First-principles data

r²SCAN+rVV10 predicts that the reaction O-H* + HfCl4 → O-HfCl3* + HCl at a full inhibitor layer of ethanol (bound by EtOH + OH* → C2H5O* + H2O; 4.1 per nm²), less one molecule per cell, on amorphous TiO$_{2}$ with 4.1 OH per 100 Å² of surface (1.46 nm² cell) (remark: not checked against measurements; from a constrained structure, not a true saddle; one patch of a glass that a learned potential made; the products lie above the transition state) has a transition-state energy relative to the separated reactants of -1.15 eV and a change in transition-state energy due to the inhibitor (inhibited − uninhibited, most favorable site on each) of 0.32 eV. r²SCAN+rVV10 predicts that the reaction [I]* + Ru(EtCp)2 → EtCp* + [I]Ru(EtCp) (Ru(EtCp)2 = bis(ethylcyclopentadienyl)ruthenium) at a full inhibitor layer of iodoethane (bound by EtI → C2H5* + I*; 2.7 per nm²), less one molecule per cell, on clean (111) facet of Cu (1.48 nm² cell) (remark: not checked against measurements; an unconfirmed saddle) has a transition-state energy relative to the separated reactants of 1.11 eV and an activation barrier relative to the adsorbed state of 2.23 eV.